Compound & Symmetry & Theory & Electronic DOS in a window of about ±0.2 eV centered on the Fermi energy [states/eV per atom] \\
\hline
LaBi2Sb2 & Cmcm & DFT (LDA) & 0.493 \\